Computed values

Calculations on the (11-20) surface of SnPbGe₂ (P3m1, trigonal) (slab thickness = 8.9 Å) with PET-OMAD-S (machine-learned potential) yield a surface energy of 0.64 J/m^2.

Calculations on InGaS₃ (R32, rhombohedral) with PBEsol yield a CBM effective mass of 0.07 m_0.

Calculations on ordered Mo₀.₅W₀.₅GeSi (I4₁md, tetragonal) with PBE yield a calculated band-gap energy of 0.00 eV.

Calculations on Al substituting for Si in ThCo2Si2 (I4/mmm) (1 in 10) with PBEsol yield a density of states within about 0.4 eV of the Fermi energy of 0.778 states/eV per atom, a net spin magnetic moment per cell of 3.966 Bohr magnetons and a maximum atom-resolved spin moment of 0.425 Bohr magnetons.

With PBE+D3, we obtain for a S_N center (site 3 of 4) in ordered ZnGe₀.₅Si₀.₅N₂ (Pc, monoclinic) (with 12.5% sulfur) a calculated widest DOS gap near the Fermi level EF of 1.812 eV and a calculated energy separation between the highest filled and lowest empty states of 0.000 eV.

With LDA, we obtain for the (11-20) surface of FeNiSi₄ (R-3m, rhombohedral) (slab thickness = 3.8 Å) (remark: doubtful) a workfunction of 4.82 eV.

With PET-OMAD-S (machine-learned potential), we obtain for Ta₃MoS₈ (Cm, monoclinic) (remark: doubtful: it includes the strain energy of another functional's geometry) a formation energy of -1.09 eV atom⁻¹.

Calculations on a Ti_Al center in InAlO₃ (R32, rhombohedral) (1 out of 8) with PBE (remark: doubtful) yield a net spin magnetic moment per cell of 0.481 Bohr magnetons and a maximum atom-resolved spin moment of 0.445 Bohr magnetons.

With MACE-MPA-0 (machine-learned potential), we obtain for a Bi_Pb center in PbCdSSe (R3m, rhombohedral) (1 out of 7) a substitutional energy of 0.32 eV.

With PBEsol, we obtain for the (110) surface of Fe3Ni2 (C2/m) (11.3 Å film) a mean distance to the closest neighbouring atom of 2.387 Å, a separation of the film's two opposite outermost atomic planes of 9.597 Å and a shortest interatomic distance of 2.360 Å.

Calculations on a two-dimensional (2D) nanosheet of BiSb₅Te₉ (Cm, monoclinic) (2-layer slab) with PBE+D3(BJ) yield a VBM depth below vacuum of 4.72 eV.

Calculations on NbVW₂S₇Se (Pm, monoclinic) with PBE+D3(BJ) yield an average bond length from Nb to its 6 closest atoms of 2.481 Å and an average bond length from V to its 6 closest atoms of 2.367 Å.